First-principles data

## HoOBr (R-3m, No. 166)
r²SCAN+rVV10 results
remark: 4f moments left out
areal magnetization of an isolated monolayer: 0 μB per nm²

## PdO₂ (P4₂/mnm, No. 136), spin polarization neglected
r²SCAN results
V/N: 10.7 Å^3/atom

## BiCu₄O₃ (P-1, No. 2)
r²SCAN+rVV10 results
ρ: 7.99 g/cc
energy relative to competing phases: 70 meV per atom
cohesive energy per atom: 4.12 eV atom⁻¹

## Fe₄GeO₈ (P-6m2, No. 187)
r²SCAN+U results
theoretical bandgap: 2.51 eV